First-principles data

Crystal  Space group  Method  Remark  Formation energy [eV/atom]
Co2Pt2NiAl  P4mm  GGA-PBEsol  -  -0.24
Y6Cu2ZnAg3  I4mm  r2SCAN+D3(BJ)  -  -0.30
Mo5W4Ta  P4/mmm  DFT-LDA  doubtful: it includes the strain energy of another functional's geometry  -0.05
Al3Ga5P2Sb6  Pm  HSE  doubtful: it includes the strain energy of another functional's geometry  -0.28
Pd3NiCo4Fe2  P1  PET-OMat-S (machine-learned potential)  -  0.03
AgCd4Pd4  Imm2  MS-PBEl  doubtful: it includes the strain energy of another functional's geometry  -0.26
ZrHfO  P3m1  GGA-PBEsol  -  -1.86
ordered Al0.25In0.75P  Cmce  PET-OMat-S (machine-learned potential)  -  0.00
Ag8Sn  I4/mmm  SevenNet-l3i5 (machine-learned potential)  -  -0.01
Zn3Ti9C2N  P-3m1  HSE  doubtful: it includes the strain energy of another functional's geometry  -0.70
TiCsO6I  P312  GGA-PBEsol  -  -1.64
AlGa2In3N6  R3  GGA-PBEsol  -  -0.35
AlB3N4  R3m  GGA-PBEsol  -  -1.13
SnAuSbTe3  P2_1/m  vdW-DF2  doubtful: it includes the strain energy of another functional's geometry  0.16
Au12In3Sb  Fmm2  r²SCAN  -  -0.08
Be2Ge2P3Sb  C2  DFT-LDA  doubtful: it includes the strain energy of another functional's geometry  -0.15